Simulation summary

crystal	symmetry	system	theory	result
PbCuO2	P4/nmm, tetragonal	(001) in-plane biaxial strain of +1.6%	rev-vdW-DF2	near-Fermi-level density of states (DOS, window half-width ≈ 0.2 eV) 0.269 states/eV per atom; E(ε) − E(0) 5.501 meV/atom; average in-plane stress (tensile positive) 3.543 GPa
Hf2SiC3	Cm, monoclinic	-	DFT-PBE	near-Fermi-level density of states (DOS, window half-width ≈ 0.2 eV) 0.339 states/eV per atom